Calculated properties

a-InGaZnO4 (cooling rate 270 K/ps), O atom (bonded to 1 In and 2 Ga; 3.13 Å from the defect) at an O vacancy (charge 0; the missing O was bonded to 2 In and 1 Ga; nearest metals In at 1.0 Å, In at 2.2 Å, Ga at 2.9 Å, Ga at 3.4 Å and Zn at 3.7 Å)
functional: r²SCAN
remark: not checked against measurements; a learned potential made the glass; the structure isn't a minimum in HSE06; with the core hole its sign may differ
initial-state O 1s binding-energy shift (relative to its element's mean in the defect-free film): -0.20 eV
initial-state O 1s binding-energy shift (relative to the same atom without the defect): -0.33 eV

amorphous indium gallium zinc oxide with an atomic ratio of In:Ga:Zn = 2:1:2, O atom (bonded to 2 In and 2 Zn; 3.01 Å from the defect) at interstitial H (charge -1; as H on metal; nearest metals Zn at 1.6 Å, In at 2.0 Å, Zn at 2.8 Å, Zn at 3.5 Å and Zn at 3.6 Å)
functional: r²SCAN
remark: not checked against measurements; a learned potential made the glass; usually not the lowest form at this charge; without the cell's charged background, about 0.2 eV higher per unit of positive charge; with the core hole its sign may differ
initial-state O 1s binding-energy shift (relative to its element's mean in the defect-free film): -0.42 eV
initial-state O 1s binding-energy shift (relative to the same atom without the defect): -0.15 eV

amorphous In-Ga oxide (In:Ga = 1:5), O atom (bonded to 3 Ga; 2.51 Å from the defect) at an O vacancy holding two H (charge 0; as two H on metals; the missing O was bonded to 1 In and 3 Ga; nearest metals Ga at 2.1 Å, Ga at 2.1 Å, In at 2.3 Å, Ga at 2.8 Å and In at 3.5 Å)
functional: r²SCAN
remark: not checked against measurements; a learned potential made the glass; with the core hole its sign may differ
initial-state O 1s binding-energy shift (relative to its element's mean in the defect-free film): -0.33 eV
initial-state O 1s binding-energy shift (relative to the same atom without the defect): -0.43 eV

amorphous indium gallium zinc oxide with an atomic ratio of In:Ga:Zn = 4:1:1, O atom (neighbours Ga at 1.82 Å (which has 4 O), Ga at 1.87 Å (4 O), Zn at 2.05 Å (4 O); 3.23 Å from the defect) at an O vacancy holding one H (charge +1; as H on metal; the missing O was bonded to 1 In and 2 Ga; nearest metals Ga at 1.8 Å, In at 2.3 Å, Ga at 2.7 Å, In at 3.6 Å and In at 3.6 Å)
functional: r²SCAN
remark: not checked against measurements; a learned potential made the glass; without the cell's charged background, about 0.2 eV higher per unit of positive charge; with the core hole its sign may differ
initial-state O 1s binding-energy shift (relative to its element's mean in the defect-free film): 0.47 eV
initial-state O 1s binding-energy shift (relative to the same atom without the defect): 0.20 eV